Computed values

Formula & Space group & Case & Method & Theoretical bandgap [eV] \\
\hline
(10-11)-oriented Pd8AuSn6 surface & R-3 & 12.4 Å film & HSE12s & 0.00 \\
Ta2Co2Al & P4/mbm & - & DFT-r2SCAN & 0.00 \\
CoTeBr & Pmmn & ultrathin sheet, 2 layers & DFT-HSE06 & 0.00 \\
(100)-oriented Al6PAs5 surface & C2 & 12.0 Å film & HISS & 2.02 \\
Ti2TaW2Mo4 & C2/m & (100) surface, 12.7 Å film & DFT-HSE06 & 0.00 \\
HfTa2Al2 & - & (100) slab, about 11 Å thick (on the ordered crystal's own axes), with Ga for the outermost Al & DFT-HSE06 & 0.00 \\
cadmium metaniobate (CdNb2O6) & Amm2 & - & DFT-HSE06 & 4.66 \\
MgCd2S3 & - & (10-10) slab, about 10 Å thick ({211} on the underlying cubic axes), with Zn for the outermost Cd & DFT-r2SCAN & 1.40 \\